Calculated properties

Formula, Symmetry, Functional, Remark, Result
LaAg(SeO4)2, P-1, r2SCAN meta-GGA, -, n-type DOS effective mass 0.51 m₀; effective density of states for electrons at room temperature 9.1e+18 per cm³; energy separation between the two lowest conduction bands 1.05 eV; valence-band hole effective mass 5.2 m₀; density-of-states mass md* for holes 9.1 m₀; Nv at room temperature 6.9e+20 per cm³
half-Heusler AsCoHf, -, r2SCAN meta-GGA, -, elastic constant C11 301 GPa; elastic constant C12 106 GPa; elastic constant C44 90.0 GPa
AgI3Li2, Cc, r2SCAN+rVV10, -, 4d orbital population per Ag atom (occupied states) 10; occupied Ag 4d band center relative to the valence band maximum -2.45 eV; 5p orbital population per I atom (occupied states) 5.6; occupied I 5p band center relative to the valence band maximum -1.77 eV
AgBr6CsLa, C2, r2SCAN+rVV10, -, ⟨q_Bader⟩(Cs) 0.87 e; ⟨q_Bader⟩(Ag) 0.66 e; ⟨q_Bader⟩(La) 2.02 e; ⟨q_Bader⟩(Br) -0.59 e
AlGa2Zr6, P-62m, r2SCAN meta-GGA, -, 3p orbital population per Al atom (occupied states) 2.4; centre of gravity of the occupied Al 3p states with respect to the Fermi energy -1.69 eV
IrRu3Sc4, I4/mmm, r2SCAN meta-GGA, -, "Drude plasma frequency 6.72 eV; vF,rms 7.05 ×10⁵ m/s; electrical resistivity times electron MFP 8.17 ×10⁻¹⁶ Ω m²; lowest free-carrier plasma energy 6.54 eV; highest plasma frequency ωp in any direction 6.81 eV; figure of merit ρλ along the optimal transport axis 7.92 ×10⁻¹⁶ Ω m²"
Ba8Bi5F, I-4, r2SCAN+rVV10, -, minimum Ba–F interatomic distance 3.26 Å; minimum Ba–Bi interatomic distance 3.44 Å
O6Pm2U, Immm, r2SCAN meta-GGA, -, minimum U–O interatomic distance 2.15 Å; minimum Pm–O interatomic distance 2.39 Å
Am2Ba3CaO9, P-3m1, r2SCAN shifted to the HSE06 gap, -, long-wavelength refractive index 2.12; ε_inf 4.48; refractive index at a wavelength of 589 nm 2.19; long-wavelength refractive-index anisotropy 0.003; birefringence Δn at 589 nm 0.001; Abbe number 18
FeIrO5Sr, P-1, HSE06 hybrid DFT, -, largest magnitude of the magnetisation integrated over one Fe-centred atomic sphere 3.73 Bohr magnetons; largest magnitude of the magnetisation integrated over one Ir-centred atomic sphere 0.87 Bohr magnetons; largest magnitude of the magnetisation integrated over one O-centred atomic sphere 0.20 Bohr magnetons
InLaS2, P63/mmc, r2SCAN+rVV10 shifted to the HSE06 gap, -, "long-wavelength refractive index 2.66; ε_inf 7.10; refractive index at a wavelength of 589 nm 2.94; long-wavelength refractive-index anisotropy 0.021; birefringence Δn at 589 nm 0.019; E_onset (direct absorption, α = 1/μm) 2.66 eV"
CSTe2Y4, P2/m, r2SCAN meta-GGA, -, volume-specific absorption cross-section σ_abs/V of a small sphere in H₂O (400–700 nm) 14 μm²/μm³; volume-specific absorption cross-section σ_abs/V of a small sphere in H₂O (700–1350 nm) 9.2 μm²/μm³
Ti5Si2C3, R-3m, r2SCAN meta-GGA, -, "Drude plasma frequency 4.03 eV; vF,rms 5.41 ×10⁵ m/s; electrical resistivity times electron MFP 18.0 ×10⁻¹⁶ Ω m²; lowest free-carrier plasma energy 2.46 eV; highest plasma frequency ωp in any direction 4.61 eV; figure of merit ρλ along the optimal transport axis 13.8 ×10⁻¹⁶ Ω m²"
CeCl6NaPu, P42nm, r2SCAN+U, -, E_form -2.4 eV/atom
LaO6SbZr, P-31c, HSE06 hybrid DFT, -, calculated band gap 5.4 eV
CoFe5, P-1, r2SCAN meta-GGA, -, μ0M 2.52 T; DOS spin polarization at EF -53 %
C16H13NO2, P-1, r2SCAN+rVV10, -, electron effective mass m* 4.80 m₀
Ca2InLaO, P4/mmm, r2SCAN meta-GGA, -, Ca-site Vzz -1.87 ×10²¹ V/m²; asymmetry parameter of the electric field gradient at Ca 0.56; magnitude of CQ(Ca) 1.84 MHz; Ca NQR frequency ν_NQR (highest line) 0.382 MHz; La-site Vzz -4.07 ×10²¹ V/m²; asymmetry parameter of the electric field gradient at La 0.00
ordered Ba0.25Sr0.75O, Cmmm, r2SCAN shifted to the HSE06 gap, -, "E_onset (direct absorption, α = 1/μm) 4.30 eV; calculated absorption onset relative to the band gap 0.13 eV; E_onset (direct absorption, α = 10/μm) 4.99 eV; absorption coefficient at 589 nm from direct transitions 0.00 per μm; maximum theoretical PV efficiency for a 0.5-micrometer-thick absorber (direct absorption only) 0.0 %"
AuFe2Pd6, C2/m, r2SCAN meta-GGA, -, 3d orbital population per Fe atom (occupied states) 6.4; centre of gravity of the occupied Fe 3d states with respect to the Fermi energy -3.87 eV; 4d orbital population per Pd atom (occupied states) 9.4; centre of gravity of the occupied Pd 4d states with respect to the Fermi energy -2.80 eV; 5d orbital population per Au atom (occupied states) 9.7; centre of gravity of the occupied Au 5d states with respect to the Fermi energy -4.66 eV
Ag2O2Sr, I41/amd, r2SCAN with spin–orbit coupling, -, spin-orbit-induced spin splitting in the valence band 0.00 meV; spin-splitting parameter α of the valence band 0.00 eV Å; spin-orbit-induced spin splitting in the conduction band 0.00 meV; spin-splitting coefficient αCB 0.00 eV Å
MoNi6V, Pmm2, r2SCAN meta-GGA, -, Im ε_inter at ħω = 3 eV 24; Im ε_inter at ħω = 5 eV 7.2
Rh2PtZn8, Immm, r2SCAN meta-GGA, -, 4d orbital population per Rh atom (occupied states) 8.9; centre of gravity of the occupied Rh 4d states with respect to the Fermi energy -2.37 eV; 5d orbital population per Pt atom (occupied states) 9.4; centre of gravity of the occupied Pt 5d states with respect to the Fermi energy -3.75 eV; 3d orbital population per Zn atom (occupied states) 10; centre of gravity of the occupied Zn 3d states with respect to the Fermi energy -7.52 eV
Pd4SbZr, Cmmm, r2SCAN meta-GGA, -, average interband ε₂ between 800 and 2500 nm 17
CoFNa2Te2, P-3m1, HSE06 hybrid DFT, -, calculated band gap 0.2 eV
CeZn3, Cmcm, r2SCAN meta-GGA, -, ⟨q_Bader⟩(Ce) 1.32 e; ⟨q_Bader⟩(Zn) -0.44 e
Nb2VMo2, R-3m, r2SCAN meta-GGA, -, incompressibility 214 GPa
lanthanum tantalum oxynitride, Pmc21, r2SCAN shifted to the HSE06 gap, -, refractive index along the a axis at 589 nm 3.26; nb(589 nm) 2.85; refractive index along the c axis at 589 nm 2.96
HoO8PaSi2, I-4m2, r2SCAN meta-GGA, 4f levels left out, calculated direct band gap 3.49 eV; calculated Eg (with SOC) 3.18 eV; calculated minimum direct band gap with spin-orbit coupling 3.18 eV
BMgPdRh2, P4/mmm, r2SCAN meta-GGA, -, Im ε_inter at ħω = 3 eV 12; Im ε_inter at ħω = 5 eV 5.3
Pd4Sr3Zn2, C2/m, r2SCAN meta-GGA, -, Im ε_inter at ħω = 0.5 eV 44; Im ε_inter at ħω = 0.75 eV 27; Im ε_inter at ħω = 1 eV 17; Im ε_inter at ħω = 1.25 eV 15; Im ε_inter at ħω = 1.5 eV 14; Im ε_inter at ħω = 2 eV 14
Cu2I3Rb, Pnma, r2SCAN+rVV10, -, electron effective mass m* 0.29 m₀